substitutional F at the O site in amorphous InGaZnO4, at an O site originally bonded to Ga at 1.85 Å, Zn at 2.05 Å, In at 2.16 Å, In at 2.55 Å; r²SCAN (remark: a learned potential made the glass; not checked against measurements; one site in one model; in a larger cell the conduction band may take its electrons); transition level (1-/1+) below Ec: -0.85 eV
amorphous SiO2 with 1.4 free OH per nm², etch step (*O)3Si(OH) + HF(g) + H2O(g) → (*O)3SiF + H2O(g) + H2O(g) (HF replacing OH, with H2O as the proton's relay), at the Si that starts bonded to O at 1.62, O at 1.64, O at 1.64 and O at 1.66 Å, whose 1.62 Å bond breaks, 1.45 nm² cell; rev-vdW-DF2//r2SCAN+rVV10 (remark: r2SCAN+rVV10 missed its lab check on barriers; a lower adsorbed state, with the proton already passed, may exist; one patch of a glass that a learned potential made; one site of one small amorphous model; other bonds change too; the surface is metastable, as it has a lower form); intrinsic activation barrier (referenced to the adsorbed reactants): 0.62 eV